DFT results

FeNa$_2$Br$_4$ (#65), $\mathrm{Te_{Br}}$ (4-fold site), sublattice concentration 1/16 by r²SCAN+rVV10 (remark: doubtful: this method may have relaxed the cell to another structure than the given one) → largest spin moment on one atom 3.758 μB
YCaBa$_2$Te$_4$ (#10), $\mathrm{Ca_{Y}}^{0}$, supercell size: 32 atoms by rMS-RPBEl → density of states within about 0.4 eV of the Fermi level 0.274 states/eV per atom
BiMnSe$_2$I (#12) by TPSSh (remark: not the ground state) → calculated widest gap near the Fermi level 1.774 eV, calculated gap between filled and empty levels 1.774 eV, largest spin moment on one atom 4.513 μB
NiRu$_2$Hf$_3$ (#123) by DFT (PBEsol) → calculated band gap 0.00 eV
Nb$_2$ZrHf$_3$N$_6$ (#187), $\mathrm{Hf_{Zr}}^{0}$, supercell size: 48 atoms by r²SCAN+SOC → density of states within about 0.4 eV of the Fermi level 0.325 states/eV per atom
AuPtBaAs$_2$ (#129), $\mathrm{N_{i}}^{0}$, supercell size: 30 atoms by r2SCAN meta-GGA → largest shift of a host atom 0.759 Å
HfY$_2$CaAs$_4$ (#10) by mBEEF → density of states within about 0.4 eV of the Fermi level 0.123 states/eV per atom
NiCu$_3$TeSe$_3$ (#160) by MACE-MPA-0 (machine-learned potential) → shear modulus (Hill average) 11.82 GPa, Young's modulus (Hill average) 30.24 GPa, highest zone-centre vibration of the computed cell 201.7 cm⁻¹, energy of mixing from Cu3NiTe4 and Cu3NiSe4 in the P-43m structure -8.651 meV/atom, Poisson's ratio (Hill average) 0.280, longitudinal speed of sound in a polycrystal 2.610 km/s
(110) Ga$_2$GeTe surface (#122), 4.2 Å thick by WC (remark: doubtful: it includes the strain energy of another functional's geometry) → surface energy 0.50 J/m²
Ta$_4$SrO$_{11}$ (#182), $\mathrm{Cr_{Ta}}$ (site 1 of 2), sublattice concentration 1/8 by r2SCAN meta-GGA → substitution energy 5.76 eV
HfZrCoSi2 (C2/m), (010) surface, 7.7 Å film by DFT (PBEsol) → surface energy 2.69 J/m²
BaIrRhP2 (I-4m2), (100) surface, 3.9 Å film by HISS (remark: doubtful: it includes the strain energy of another functional's geometry) → surface energy 1.17 J/m²
AgAlS2 (Pna21), (100) surface, 6.6 Å film by optB88-vdW → electron affinity 3.64 eV
Zn$_5$MgO$_6$ (#115), $\mathrm{Ga_{Zn}}$ (site 1 of 3), sublattice concentration 1/20 by r²SCAN+rVV10 → calculated widest gap near the Fermi level 1.211 eV, calculated gap between filled and empty levels 0.000 eV
ScKSeTe (#160), $\mathrm{Te_{Se}}^{0}$, vs. pure elements, 28 atoms/cell by r2SCAN meta-GGA → formation energy 0.83 eV
AgPt$_3$La$_2$Si$_4$ (#115) by vdW-DF-cx → bulk modulus 144 GPa
(11-20) ZnPd$_2$Mg$_6$ surface (#164), 4.6 Å thick by r2SCAN meta-GGA → surface energy 0.83 J/m²
AlPt$_3$ (#127), $\mathrm{Zn_{Pt}}$ (site 2 of 3), sublattice concentration 1/24 by DFT (PBEsol) → substitution energy -0.39 eV
BeHg2Te3 (P3m1), Ag substituting for Hg (site 2 of 4), 6.25% Ag by r2SCAN meta-GGA (remark: doubtful: the moment doesn't fit the electron count, so bands are partly filled on this k-mesh) → net spin moment of the cell 0.555 μB, largest spin moment on one atom 0.059 μB
Zn$_4$CdMg$_3$S$_8$ (#8), $\mathrm{S_{i}}^{0}$, vs. pure elements, 32 atoms/cell by SevenNet-0 (machine-learned potential) → formation energy 1.38 eV
(100) IrCr surface (#65), 5.7 Å thick by SevenNet-l3i5 (machine-learned potential) → surface energy 2.82 J/m²
rhombohedral SiSbTe3 (R-3, no. 148), free-standing 2D crystal, 2-layer by HSE12s → electron affinity 3.90 eV
Ga$_3$In$_3$As$_2$Sb$_4$ (#25), $\mathrm{B_{Ga}}$ (site 1 of 3), sublattice concentration 1/6 by r²SCAN+D3(BJ) → substitution energy 1.84 eV
RhAsP (#1) by B3PW91 → calculated widest gap near the Fermi level 1.265 eV, calculated gap between filled and empty levels 1.265 eV
(110) Zn$_3$RuHf$_4$ surface (#123), 11.5 Å thick by SG4 → work function 4.18 eV
VCdNaO$_4$ (#63), $\mathrm{P_{O}}$ (2-fold site), sublattice concentration 1/16 by HSE06 hybrid DFT → calculated widest gap near the Fermi level 1.499 eV, calculated gap between filled and empty levels 1.499 eV, net spin moment of the cell 1 μB
InLa$_3$Ge (#69), $\mathrm{Si_{In}}$, sublattice concentration 1/6 by r2SCAN meta-GGA → lattice constant a 7.400 Å, lattice constant b 9.616 Å, lattice constant c 16.61 Å, mean distance from the doped site to its nearest neighbour 2.772 Å, change in volume per atom -1.455 %
Ti$_2$Hf$_3$Sb$_3$ (#193) by HSEsol → density of states within about 0.4 eV of the Fermi level 0.623 states/eV per atom
WMo2O6 (P42/mnm), (100) surface, 9.8 Å film by DFT (PBEsol) → work function 6.05 eV
InAlSe3, neutral Se vacancy (next to 3 Al) in a sheet, 45-atom cell by DFT-LDA (remark: doubtful) → electron affinity 5.87 eV
body-centered cubic Mo by DFT-LDA → density of states within about 0.4 eV of the Fermi level 0.677 states/eV per atom
Ba3Mg2Cu2Sb4 (P-3m1) by DSH → calculated widest gap near the Fermi level 0.790 eV, calculated gap between filled and empty levels 0.790 eV